First-principles data

crystal, symmetry, case, theory, remark, result, measured
WAl, P4/nmm, "(101) surface, 11.3 Å film", r2SCAN, -, density of states within about 0.2 eV of the Fermi energy 0.395 states/eV per atom, -
(001) tetragonal Pd2Te surface, I4/mmm, film 4.1 angstroms in thickness, HSE06, doubtful: it includes the strain energy of another functional's geometry, γ_surf 1.12 J m-2, -
trigonal Hf3ZrRe8, P3m1, -, AM05, doubtful: it includes the strain energy of another functional's geometry, ΔE_mix vs. P63/mmc HfRe2 and P63/mmc ZrRe2 0.037 meV per atom, -
(001) tetragonal SiGe surface, P4122, "hydrogen-terminated film, 6.9 Å thick", PBEsol, -, slab thickness between the outermost non-H nuclei 5.380 Å; smallest separation between two non-hydrogen atoms 2.338 Å, -
hexagonal Pd2Sn, P-62m, -, HSE06, -, ΔEf -0.74 eV atom⁻¹, -
Rb6Tl3As2P, C2, -, MACE-MPA-0+D3(BJ) (machine-learned potential), -, mean atomic volume 37.4 Å3/atom, -
rhombohedral La2Ir3Ni, R-3m, -, LAK, -, density of states within about 0.4 eV of the Fermi energy 0.636 states/eV per atom, -
PtV2Se6, C2/m, -, r2SCAN, -, density of states within about 0.2 eV of the Fermi energy 0.377 states/eV per atom; degree of spin polarisation around EF 60.64 %; max. atomic spin moment ms 1.365 μ_B, -
trigonal In6Ga6PN9As2, P3m1, pair in the far arrangement, SevenNet-0 (machine-learned potential), -, pair binding energy (negative = bound) 0.207 eV, -
tetragonal PrLiIn5, P4/mmm, -, HSE06, -, density of states within about 0.4 eV of the Fermi energy 0.331 states/eV per atom; degree of spin polarisation around EF -2.64 %; max. atomic spin moment ms 2.031 μ_B, -
21R-silicon carbide, -, "Mg atom occupying a Si lattice site (Mg_{Si}) (site 3 of 7), 14.3% Mg substitution", GFN1-xTB (tight binding), -, theoretical widest gap in the density of states around EF 1.829 eV; theoretical energy gap between occupied and unoccupied states 0.000 eV, "undoped SiC (21R, R3m): band gap = 2.86 eV (exciton energy gap, at 4.2 or 6 K)"
(100) monoclinic Au6Ag2Zn3 surface, C2/m, film 4.6 angstroms in thickness, SG4, -, work function φ 4.63 eV, -
PtAu5Cu6, Immm, "(001) surface, 5.9 Å film", r2SCAN+SOC, -, density of states within about 0.2 eV of the Fermi energy 0.271 states/eV per atom, -
(11-20) rhombohedral SrPd2Al surface, R-3m, film 8.7 angstroms in thickness, optB88-vdW, doubtful: it includes the strain energy of another functional's geometry, γ_surf 1.08 J m-2, -
orthorhombic La2Ni2Ga, Cmmm, "neutral missing La atom (v_{La}), 30-site supercell, all Δμ = 0 relative to the elemental phases", SOGGA, doubtful: it includes the strain energy of another functional's geometry, E_f 3.67 eV, -
PtCu3Al3, R3m, -, PBEsol, -, density of states within about 0.4 eV of the Fermi energy 0.343 states/eV per atom, -
Mn2Ga2Sn, P-3m1, -, r2SCAN, -, ΔEf 0.01 eV atom⁻¹, -
LuScB2O6, R-3, -, r2SCAN, -, Γ-point frequency of the computational cell's topmost phonon branch 1243 cm⁻¹; ΔE_mix vs. R-3c LuBO3 and R-3c ScBO3 -2.126 meV per atom, -
monoclinic AgCu4F8, C2/m, "neutral missing F atom (v_{F}) (site 2 of 3), cell size N_atoms = 26", r2SCAN, -, density of states within about 0.4 eV of the Fermi energy 0.337 states/eV per atom; degree of spin polarisation around EF -99.91 %; net spin magnetisation per cell 5 μ_B; max. atomic spin moment ms 0.642 μ_B, -
monoclinic Ca2HfZrSb4, P2/m, "As atom occupying a Sb lattice site (As_{Sb}) (next to 3 Ca, 1 Hf and 2 Zr), 1 out of 16", r2SCAN+SOC, doubtful: it includes the strain energy of another functional's geometry, ΔE_sub -0.67 eV, -
Ni8ZnSi2, Immm, -, HSE06, -, density of states within about 0.4 eV of the Fermi energy 0.387 states/eV per atom, -
tetragonal SrRuGe3, I4mm, -, HISS, -, density of states within about 0.4 eV of the Fermi energy 0.438 states/eV per atom, -
cubic FrCsTeCl6, F-43m, -, PBEsol, -, longitudinal acoustic velocity (polycrystalline average) 2.186 km s⁻¹; vt (polycrystal) 1.230 km s⁻¹; elastic Debye temperature θD 128.3 K, -
SrMgAlSn2, I-4m2, -, PBEsol, -, density of states within about 0.4 eV of the Fermi energy 0.354 states/eV per atom, -